Calculated properties

Cd₃Mg₃S₄Se₂ in P3m1, under biaxial strain of -1.5% in the (0001) plane by PET-OMat-S (machine-learned potential) → ΔE vs. the undeformed cell 3.077 meV/atom, mean in-plane stress σ∥ (positive = tensile) -1.291 GPa
CaC4O4 in I41/amd, +1.6% uniaxial strain along [100] by PBEsol → ΔE vs. the undeformed cell 0.894 meV/atom, σ_uniaxial (tensile > 0) 1.526 GPa
Al₃Cu₂NiSc₂Zr in Amm2, under biaxial strain of +2.25% in the (100) plane by PBEsol (remark: doubtful) → ΔE vs. the undeformed cell 3.683 meV/atom
Cs3Tl2GaO6 in C2/m, -0.75% biaxial strain in the (010) plane by r2SCAN → ΔE vs. the undeformed cell 0.854 meV/atom, mean in-plane stress σ∥ (positive = tensile) -0.944 GPa
Hf3Pt2NiAl3 in P-62m, +2.4% uniaxial strain along [0001] by MS-PBEl (remark: doubtful: the k-mesh, or the interpolation on it, may be too coarse) → ΔE vs. the undeformed cell 1.840 meV/atom, σ_uniaxial (tensile > 0) 0.570 GPa
Rb₂Se₅Si₂ in C2/c, under biaxial strain of -1.2% in the (001) plane by PBEsol → ΔE vs. the undeformed cell 0.478 meV/atom, mean in-plane stress σ∥ (positive = tensile) -0.219 GPa
AgBaBiSr in F4̄3m, (111) in-plane biaxial strain of +2%, no out-of-plane cell relaxation by PBEsol → ΔE vs. the undeformed cell 5.778 meV/atom, mean in-plane stress σ∥ (positive = tensile) 1.417 GPa
F₆MgZr in P4/mmm, under biaxial strain of +1.6% in the (001) plane by OFR2 → ΔE vs. the undeformed cell 6.679 meV/atom, mean in-plane stress σ∥ (positive = tensile) 3.740 GPa
Al₂As₃Ga in P3m1, (0001) in-plane biaxial strain of +3.6%, no out-of-plane cell relaxation by PET-OMat-S+D3(BJ) (machine-learned potential) → ΔE vs. the undeformed cell 30.33 meV/atom, mean in-plane stress σ∥ (positive = tensile) 5.449 GPa
SnPtO4 in Cmmm, +1.5% biaxial strain in the (100) plane, other dimensions held by mBEEF → ΔE vs. the undeformed cell 8.233 meV/atom, mean in-plane stress σ∥ (positive = tensile) 8.787 GPa
CuPt in C2, under biaxial strain of -2.4% in the (100) plane by PBEsol → ΔE vs. the undeformed cell 21.08 meV/atom, mean in-plane stress σ∥ (positive = tensile) -10.84 GPa
scheelite-type GeO₄Zr, [100], [001] shear strain component = +2.25% by SevenNet-l3i5 (machine-learned potential) → ΔE vs. the undeformed cell 1.108 meV/atom, σ_shear 1.453 GPa
Al5GaN5As in P1, +2.4% biaxial strain in the (001) plane by r²SCAN+D3(BJ)-ATM → ΔE vs. the undeformed cell 12.67 meV/atom, mean in-plane stress σ∥ (positive = tensile) 6.839 GPa
Cs₄SSeTe₄Tl₄ in P1̄, under biaxial strain of -0.75% in the (001) plane by PBEsol → ΔE vs. the undeformed cell 0.317 meV/atom, mean in-plane stress σ∥ (positive = tensile) -0.159 GPa
Al₆As₆GaN in Cm, uniaxial strain ε = +2.4% along [100] by MACE-MPA-0 (machine-learned potential) → ΔE vs. the undeformed cell 2.067 meV/atom, σ_uniaxial (tensile > 0) 1.332 GPa
RuSiZr in P6̄2m, [11̄00], [0001] shear strain component = +1.2% by PET-OMAD-S (machine-learned potential) → ΔE vs. the undeformed cell 0.832 meV/atom, σ_shear 1.409 GPa